Computed values

formula  system  method  remark  result
fluorite CaF2(110)/zinc-blende ZnTe(110) stack  -  r²SCAN+rVV10 with HSE06 band edges  -  valence band offset ΔEv (positive if lower in ZnTe) -4.38 eV; conduction band offset ΔEc (positive if lower in ZnTe) 3.08 eV
Heusler Co2MnGe(110)/tetragonal TiH2(101)  -  r²SCAN+rVV10  -  work of separation 2.55 J/m²; minimum atom–atom distance between film and substrate 1.80 angstrom; work function difference (Co2MnGe minus TiH2) 0.55 eV
cubic NaF(100)/half-Heusler HoAuSn(110) stack  -  r²SCAN+rVV10 with HSE06 band edges  4f levels left out  valence band offset ΔEv (positive if lower in HoAuSn) -6.98 eV; conduction band offset ΔEc (positive if lower in HoAuSn) 1.82 eV
Mg2Y on top of ZnTe(001)  -  r²SCAN with HSE06 band edges  this method failed its lab check  electron injection barrier 0.90 eV; hole injection barrier 1.06 eV
Sm on top of In2AsP(001)  -  r²SCAN  -  specific interfacial energy -3.53 J/m²
HfGe2 on top of AlGaAs2(110)  -  r²SCAN  -  specific interfacial energy 0.74 J/m²
tetragonal TiAl(001) on top of cubic In2O3(110)  -  r²SCAN+rVV10 with HSE06 band edges  this method failed a lab check: a barrier's change between two metals on one substrate  electron injection barrier -0.53 eV; hole injection barrier 3.13 eV
IrSn2 on AlSb(110)  -  r²SCAN  -  specific interfacial energy 0.54 J/m²
R-3m BaGeF6(01-12) on Pm-3m ScF3(110)  -  r²SCAN+rVV10 with HSE06 band edges  -  valence band offset ΔEv (positive if lower in ScF3) 0.34 eV; conduction band offset ΔEc (positive if lower in ScF3) 0.10 eV
Amm2 BaTiO3(010) on F-43m SiGe(110)  -  r²SCAN+rVV10  -  work of separation 1.78 J/m²; minimum atom–atom distance between film and substrate 1.70 angstrom; interfacial dipole -1.39 eV
Pt2Si(001)/Si(001) interface with Al substituted for Si  1.69 × 10¹⁴ atoms per square centimeter  HSE  an idealized interface; the same calculation in r2SCAN failed its lab check  Schottky barrier height change for electrons relative to the clean interface 0.24 eV
Ru2Si on top of Si(100), with interfacial Se  -  r²SCAN with HSE06 band edges  this method failed its lab check  electron injection barrier 0.46 eV; hole injection barrier 0.66 eV
Ti2AlC on ZnO(000-1)  -  r²SCAN with HSE06 band edges  this method failed its lab check  electron injection barrier -1.08 eV; hole injection barrier 3.58 eV
monoclinic MoO2(10-1)/α-SnWO4(010)  -  r²SCAN+rVV10  -  minimum atom–atom distance between film and substrate 2.44 angstrom; interfacial dipole 2.02 eV
MgTe–CdSeTe (68.75% Te) heterointerface on MgSe0.125Te0.875(001)  -  HSE06+SOC  -  conduction band offset ΔEc (positive if lower in MgTe) -1.383 eV; valence band offset ΔEv (positive if lower in CdSe0.3125Te0.6875) -0.506 eV; theoretical band gap of MgTe 3.015 eV; theoretical band gap of CdSe0.3125Te0.6875 1.126 eV
orthorhombic Ba3P4(110)/tetragonal AgAlS2(101) stack  -  r²SCAN+rVV10 with HSE06 band edges  -  valence band offset ΔEv (positive if lower in AgAlS2) 1.90 eV; conduction band offset ΔEc (positive if lower in AgAlS2) -0.22 eV